First-principles data

[r²SCAN] Zr4Co2Al5 in #10: mean Bader atomic volume of zirconium = 15.5 Å^3, mean Bader atomic volume of cobalt = 18.0 Å^3, mean Bader atomic volume of aluminum = 19.5 Å^3
[r2SCAN+U] UV3O10 in #2: elastic modulus c44 = 40.6 GPa, elastic modulus c55 = 38.9 GPa, elastic modulus c66 = 86.4 GPa, elastic modulus c14 = 0.4 GPa, elastic modulus c15 = 6.0 GPa, elastic modulus c16 = 5.5 GPa
[r²SCAN] Pd3Sn2Ge in #11: mean Bader atomic volume of palladium = 18.6 Å^3, mean Bader atomic volume of tin = 19.5 Å^3, mean Bader atomic volume of germanium = 15.6 Å^3
[HSE06] RbLiTl2Cl8 in R32: theoretical band gap = 3.44 eV
[r²SCAN] Y4AuC2Sb in #187: volume per atom = 21.3 Å^3/atom
[r²SCAN] LaPtSn2 in #71: unscreened Drude plasma energy = 3.39 eV, unscreened plasma energy (minimum over polarisation directions) = 2.45 eV, lowest-energy plasmon = 13.37 eV, fraction of incident sunlight absorbed by an opaque specimen = 48 %, T_lum (film thickness 10 nm) = 24 %, hyperbolic bandwidth = 0.00 eV
[r²SCAN] Y4CoCu3 in #25: magnetization = 0.038 T, P(E_F) = -18 %
[r²SCAN] Sc2Pt2Zn3 in #12: real part of the relative permittivity at 633 nm = -5.5, imaginary part of the relative permittivity at 633 nm = 15
[r2SCAN+rVV10] C7H11N3O3 in #2: m_h* (3° from a) = 4.5 m₀, hole effective mass at 5° from the normal to the ac plane = 5.1 m₀
[r²SCAN] RbEuP4O12 in P21/c: volume scaling exponent of the magnetic moment = 0.10, bulk modulus (K) = 55.7 GPa
[r²SCAN] Ti6CrGa2 in #189: average Bader charge of Ti = 0.90 e, average Bader charge of Cr = -1.98 e, average Bader charge of Ga = -1.69 e
[r2SCAN+rVV10] KCdScCl6 in P-31c: formation energy = -2.12 eV/atom